According to PBEsol+SOC, Co3Al (11-20) (space group P-6m2) (3.8 Å thick layer) has a vacuum work function of 4.3 eV.
At the optB88-vdW level, the (100) surface of BaZrIr (space group P4/nmm) (9.3 Å film) shows a vacuum work function of 2.8 eV.
According to WC, the (100) surface of CoNi4Cu5 (space group C2/m) (6.2 Å film) has a vacuum work function of 4.3 eV.
At the r2SCAN+rVV10 level, a 2D sheet of SnZnS2 (space group P63mc) (4 ML) (remark: doubtful) shows a vacuum work function of 3.4 eV.
At the MS-B86bl level, Sr2P (001) (space group Fd-3m) (12.5 Å thick layer) shows a vacuum work function of 2.5 eV.
At the PBEsol level, the (11-20) surface of TiAuAl (space group P63/mmc) (6.6 Å film) shows a vacuum work function of 4.7 eV.
At the HSE06 level, Hf2Ni4ZnAl (10-10) (space group P-3m1) (10.5 Å thick layer) shows a vacuum work function of 3.7 eV.
According to r²SCAN, HfZr4N (110) (space group P-1) (3.7 Å thick layer) has a vacuum work function of 3.4 eV.
According to PBEsol, AgAl5 (10-10) (space group P-3m1) (7.4 Å thick layer) has a vacuum work function of 4.2 eV.
At the HISS+SOC level, IrPt (100) (space group P4/nmm) (8.2 Å thick layer) shows a vacuum work function of 5.1 eV.
According to PBEsol, Fr2WBr6 (111) (space group Fm-3m) (12.3 Å thick layer) has a vacuum work function of 4.0 eV.
At the optB88-vdW level, RhPd5 (010) (space group Cmmm) (11.6 Å thick layer) shows a vacuum work function of 5.1 eV.
According to r2SCAN+SOC, NbCu2 (100) (space group I4/mmm) (4.1 Å thick layer) has a vacuum work function of 4.3 eV.
At the vdW-DF-C09 level, CoCu2Al8 (001) (space group C2/m) (9.9 Å thick layer) shows a vacuum work function of 3.9 eV.
According to r2SCAN+rVV10, the (010) surface of PtNi3Si4 (space group P21/m) (5.1 Å film) has a vacuum work function of 4.7 eV.
According to PBEsol, the (101) surface of Ti4VGe3 (space group I4/mcm) (11.1 Å film) has a vacuum work function of 3.9 eV.
At the HISS level, MgRuNiGa (110) (space group F-43m) (8.4 Å thick layer) shows a vacuum work function of 4.1 eV.
According to PBEsol, Fe3CoPt4 (110) (space group P4/mmm) (5.7 Å thick layer) has a vacuum work function of 5.1 eV.
At the rev-vdW-DF2 level, MgMo2Si2 (100) (space group P4/mbm) (13.2 Å thick layer) shows a vacuum work function of 4.3 eV.
At the WC level, InGeTe3 (010) (space group P21/m) (8.5 Å thick layer) shows a vacuum work function of 4.9 eV.
According to HSE06, TaPt (110) (space group Pmma) (9.5 Å thick layer) has a vacuum work function of 4.4 eV.
At the r2SCAN+rVV10 level, MgTi2Mo (110) (space group P4/mmm) (6.8 Å thick layer) shows a vacuum work function of 4.3 eV.
At the HSE06 level, a slab model of the (100) surface of GaSb (approximately 14 Å thick, with As on the outermost Sb sites) shows a vacuum work function of 4.3 eV.
According to PBEsol, MnAlSi (110) (space group I4mm) (8.5 Å thick layer) has a vacuum work function of 4.5 eV.